Formula, System, Method, Remark, r_min at 1 eV [Å], r_min at 3 eV [Å], r_min at 10 eV [Å], r_min at 30 eV [Å], r_min at 100 eV [Å], r_min at 300 eV [Å]
As + Rb system (two neutral atoms in free space), "lowest electronic state found, head-on collision, by centre-of-mass energy", scalar-relativistic r2SCAN, not checked against measurements, 2.269, 2.014, 1.696, 1.414, 1.109, 0.844